According to r2SCAN+rVV10, the reaction Si-H + HF → Si-F + H2 of one molecule with one Si-H bond in a-SiN:H ([H] = 20 at.%, cell composition Si44N62H26) (one 1.48 Å bond chosen for a low-energy saddle point, first shell of the attacked Si: H at 1.48 Å and N at 1.69, 1.72 and 1.78 Å, first shell of the leaving H: 1 Si) (remark: the glass is a bond-switching model; other bonds change too) has a ΔZPE‡ relative to the separated gas molecule and glass host of 0.00 eV.